Simulation summary

At the r²SCAN level, the (010) surface of Ca3Pd2P4 [#12] (outermost layer Ca3Pd2P4, subsurface Ca3Pd2P4) shows a Pd surface-atom displacement along the outward normal, referenced to the slab center of -0.22 Å. According to r²SCAN, the (010) surface of CaIrZn2 [#63] (outermost layer Ca, subsurface 2 Zn) has a Ca surface-atom displacement along the outward normal, referenced to the slab center of -0.13 Å. According to r²SCAN, the (100) surface of tetragonal MnCuAs [P4/nmm] (ending in MnCuAs over MnCuAs) has a Mn surface-atom displacement along the outward normal, referenced to the slab center of -0.29 Å, a Cu surface-atom displacement along the outward normal, referenced to the slab center of -0.20 Å and an As surface-atom displacement along the outward normal, referenced to the slab center of 0.15 Å. At the r2SCAN+rVV10 level, the (11-1) surface of CsHg5Cl11 [#12] (outermost layer half a layer of CsCl2, subsurface Cl) shows a Cl surface-atom displacement along the outward normal, referenced to the slab center of -0.02 Å and a Cs surface-atom displacement along the outward normal, referenced to the slab center of 0.02 Å.